cubic ThB$_{12}$ [#225]
functional: PBEsol, Reuss's bound at 300 K
B$_{R}$ (300 K, PBEsol): 229.3 GPa